Calculated properties

- thermal ALD of NiSi on Ni/Si-terminated NiSi(010) (axes b < a < c) from NiCl2, then SiH3Cl, doses: 10 Pa for 2 s then 100 Pa for 10 s, with 5 s purges: a mean-field microkinetic model on r2SCAN+rVV10//rev-vdW-DF2 (worse than guessing on published processes) (remark: this model missed its lab check; growth may be false or begin too cold, as the functionals may put it too far downhill; growth from the precursor alone may be false; some by-products' volatility is assumed; saturation is unsure, as dense layers rebuild the surface; unlimited, CVD-like growth from an endless supply of gas, off the film's composition, with solid NiCl2 favoured; the amount may depend on the film's assumed reach) net Ni loading per cycle at T = 300 °C 32 atoms/nm², net Si loading per cycle at T = 300 °C 65 atoms/nm²
- thermal Ni ALD on Ni(111) with NiCl2 as precursor and AlH3(N(CH3)3) as co-reactant, doses: 10 Pa for 2 s then 100 Pa for 10 s, with 5 s purges: a mean-field microkinetic model on rev-vdW-DF2 (worse than guessing on published processes) (remark: this model missed its lab check; growth may be false or begin too cold, as the functionals may put it too far downhill; some by-products' volatility is assumed; the cycles deposit an excess of the co-reactant's metal, off the film's composition, with solid C favoured; the co-reactant alone keeps depositing its own metal; the outcome rests on a by-product's vapour pressure, which is very unsure; growth may be false, as a reactant would probably just condense; the cycles swing, perhaps falsely, and their mean is taken) net Ni loading per cycle at T = 200 °C 2.8 atoms/nm²